{"formula": "HCOO* → CO2* + H* on Mo(111)", "xc": "rev-vdW-DF2", "remark": "not checked against measurements", "surface reaction energy ΔE, each adsorbate in its own cell [eV]": -0.33}
{"formula": "CH2C(CH)CH2O* → CH2C(C)CH2O* + H* on Ru(10-15)", "xc": "RPBE//rev-vdW-DF2", "remark": "not checked against measurements", "surface reaction energy ΔE, each adsorbate in its own cell [eV]": -0.85}
{"formula": "silanol-terminated SiO2(101) in the α-cristobalite structure, α_OH = 4.9 OH/nm² (single silanols only)", "case": "reaction O-Zr(C5H5)(NMe2)2* + H → O-Zr(C5H5)(NMe2)* + HNMe2 (ligand's removal by a hydrogen atom; following O-H* + ZrCp(NMe2)3 → O-Zr(C5H5)(NMe2)2* + HNMe2; the grafted Zr is bonded to one O of the surface), 1.63 nm² cell", "xc": "HSE06-D3(BJ)//r²SCAN+rVV10", "remark": "not checked against measurements", "best-site reaction energy including product desorption, from separated reactants to separated products (best of the sites found) [eV]": -0.67}